Computed values

With RPBE on rescaled r2SCAN geometries, we obtain for a suspended (111)-oriented film, 0.82 nm in thickness, of CoSi$_2$ in Fm-3m, #225 (8-atomic-layer slab with two Si-terminated surfaces, each cleaved 1.53 Å above the underlying Si layer) a g(E$_F$), electronic density of states per atom at the Fermi level of 0.291 states/(eV atom).

Calculations on F_O point defect in a-HfO$_2$ sandwiched by Ru(0001) contacts (3.0 Å from the electrode's outer plane at interface 1, in the amorphous HfO2, at a site bonded to 3 Hf + 1 Ru, 10.5×10¹³ per cm²) with LAK (remark: one site in one model; the defect moves or rebonds away from this site; includes another atom's leaving its site) yield a change in the electrode's Bader electron count caused by the defect of 0.37 and a net Bader charge of the F atom of -0.82 e.

Calculations on the gas-phase reaction Ga(OEt) → GaH + MeCHO with transition-state theory on ωB97M(2)//PBE0-D3(BJ) (remark: not checked against measurements; the saddle lies below the separated products) yield a log10 of the high-pressure-limit rate constant in s⁻¹ at 200 °C of -4.8, a log10 of the high-pressure-limit rate constant in s⁻¹ at 300 °C of -1.4 and a log10 of the high-pressure-limit rate constant in s⁻¹ at 400 °C of 1.0.

With scalar-relativistic Hartree-Fock, we obtain for a neutral I atom interacting with a neutral W atom in vacuum (lowest electronic state found, relative to the separated-atom limit) (remark: not checked against measurements; lacks spin-orbit coupling, which matters here) an interatomic potential at 2 Å of 4.392 eV, an interatomic potential at 2.2 Å of 0.446 eV and an interatomic potential at 2.4 Å of -1.282 eV.